First-principles data

Compound	Space group	Functional	Shear modulus [GPa]	Young's modulus [GPa]
Li2Mn(O2)3	R-3	r²SCAN+U	52	127
Mn2Co5Sn intermetallic	Amm2	r²SCAN	97	247
BeB4C2N2	Pnma	r²SCAN	119	290
Nb4ZnSi7 (niobium zinc silicide)	C2	r²SCAN	127.7	308
LiMnNiGe	F-43m	r²SCAN	63	161
Li6Mn2ON2S	Pc	r²SCAN	36	89
iron trifluoride (FeF3)	P2221	r²SCAN+U	41	108
MoPO4	Cmcm	r²SCAN+U	59	151